Computed values

DFT-PBEsol gives Sr4As2O [I4/mmm] (remark: without LO-TO splitting) a highest optical phonon frequency at Γ of 357 cm^-1.

DFT-r2SCAN gives NbW2MoSi8 [Cmmm] (biaxial ε_∥ = -3%, (100) plane) a V/N of 13.0 A^3/atom.

DFT (LDA) gives SnWO5 [I4mm] (under 1.5 GPa) a calculated band gap E_g of 2.05 eV.

DFT-PBE gives WNbO4 [P-421m] a near-Fermi-level density of states (DOS, window half-width ≈ 0.4 eV) of 0.387 states/eV per atom.

PBE0@PBE gives La3YO6 [Pm] a calculated direct band gap of 6.549 eV.

GW (G0W0@PBE) gives Pb2ScTaO6 [P4/mmm] a calculated direct band gap of 2.873 eV.

PBE+D3(BJ) predicts that Ag2PbSnSe4 [I-4] (+2.25% [110]/[001] shear strain) (remark: doubtful) has a hole effective mass (harmonic mean over directions) of 0.738 m0.

DFT-PBE predicts that RhMoAl2 [P4/mmm] has a wavenumber of the lowest-lying optical phonon at the Brillouin zone centre (negative if imaginary) of 70.60 cm^-1.